Calculated properties

tetragonal barium scandium indium oxide BaSc2In2O [P4/mmm] by r2SCAN => net magnetization 0.00 μB per atom
cubic Ir-Zn compound Ir2Zn11 [I-43m] by revTPSS => net magnetization 0.00 μB per atom
orthorhombic B1 O1 Ti3 [Pnma] by r2SCAN => net magnetization 0.00 μB per atom
tetragonal Dy2Ge2O7 by PBEsol (remark: 4f moments left out) => net magnetization 0.00 μB per atom
AuHf15O32 [P1] by r2SCAN => net magnetization 0.00 μB per atom
Cu6SnWSe8 [F-43m] by r2SCAN+rVV10 => net magnetization 0.00 μB per atom
hexagonal Na-Mg-Hf-Ta compound NaMg2Hf2Ta [P-6m2] by r2SCAN => net magnetization 0.00 μB per atom
rhombohedral H1 Ir1 O2 [R-3m] by HSE06 => net magnetization 0.00 μB per atom
hexagonal Al2 Ge1 Ni3 Se4 [P63/mmc] by r2SCAN+rVV10 => net magnetization 0.00 μB per atom
hexagonal hafnium zirconium tungsten carbide HfZrWC3 [P63mc] by r2SCAN => net magnetization 0.00 μB per atom
triclinic barium strontium copper oxide Ba23Sr6CuO30 [P1] by r2SCAN (remark: the magnetic order is undecided) => net magnetization 0.02 μB per atom
tetragonal calcium rhenium oxide Ca3Re5O20 [I-4] by r2SCAN (remark: the magnetic order is undecided) => net magnetization 0.04 μB per atom
orthorhombic iron aluminum tantalum oxide FeAl7Ta16O48 [Cmmm] by r2SCAN => net magnetization 0.01 μB per atom
Li2MgTi3O8 [P4332] by r2SCAN => net magnetization 0.00 μB per atom
rhombohedral manganese iridium silicide Mn3Ir7Si6 [R-3m] by r2SCAN (remark: the magnetic order is undecided) => net magnetization 0.77 μB per atom
V2Ga5 [P4/mbm] by r2SCAN+rVV10 => net magnetization 0.00 μB per atom
trigonal silver indium niobium sulfide Ag4InNbS6 [P3] by r2SCAN => net magnetization 0.00 μB per atom
orthorhombic rubidium vanadium nitride RbVN2 [Cmce] by r2SCAN+rVV10 => net magnetization 0.00 μB per atom
Ca3CdSe4 [Pm-3m] by r2SCAN+rVV10 => net magnetization 0.00 μB per atom
orthorhombic palladium tin germanide Pd3Sn2Ge [Pnma] by r2SCAN => net magnetization 0.00 μB per atom
hexagonal tantalum carbide Ta3C2 [P63/mmc] by r2SCAN => net magnetization 0.00 μB per atom
orthorhombic silver gallium telluride Ag3Ga2Te5 [Imm2] by r2SCAN => net magnetization 0.00 μB per atom
monoclinic Al2 Ge1 Te2 [P21/m] by r2SCAN+rVV10 => net magnetization 0.00 μB per atom
LiCu3Ti2O6 [C2/m] by r2SCAN => net magnetization 0.00 μB per atom
NbGeAs [Pnma] by r2SCAN => net magnetization 0.00 μB per atom
tetragonal europium osmium phosphide EuOs2P2 [I4/mmm] by r2SCAN => net magnetization 1.36 μB per atom
rhombohedral barium titanium niobium oxide Ba3Ti2Nb2O12 [R3m] by r2SCAN => net magnetization 0.00 μB per atom
orthorhombic Ag1 B3 O5 [Pna21] by HSE06 => net magnetization 0.00 μB per atom
α-Bi2Te3 by optB86b-vdW => net magnetization 0.00 μB per atom
Ca2LaGeS4Cl3 [Cmc21] by r2SCAN => net magnetization 0.00 μB per atom
monoclinic As2 Ge1 O12 Sr2 Te1 [C2/m] by HSE06 => net magnetization 0.00 μB per atom
V19Te16 [Pm] by r2SCAN+rVV10 => net magnetization 0.08 μB per atom